With HSE06 ΔSCF on r²SCAN geometries, we obtain for an O atom (of a hydroxyl; neighbours Ga at 1.97 Å (which has 4 O), In at 2.14 Å (5 O), Zn at 2.47 Å (4 O); H at 0.981 Å; 0.98 Å from the defect) at interstitial H (charge +1; as a hydroxyl; nearest metals Ga at 2.4 Å, In at 2.7 Å, Zn at 2.9 Å, In at 2.9 Å and Zn at 3.2 Å) in InGaZnO4 (amorphous, low density, 4.75 g/cm³) (remark: a learned potential made the glass; without the cell's charged background, about 0.2 eV higher per unit of positive charge) an O 1s core-level binding energy shift relative to the O average in the defect-free film of 2.11 eV.

Calculations on a rearranged form of α-cristobalite SiO2(101) with NH2, after replacing 1.2 NH2 per nm² by Cl (1.63 nm² cell) with r²SCAN+rVV10 (remark: the surface is metastable, as it has a lower form) yield a Bader charge state (average net charge) of newly added Cl attached to 1 Si of -0.80 e and a mean Cl-Si bond distance for added Cl coordinated to 1 Si of 2.047 Å.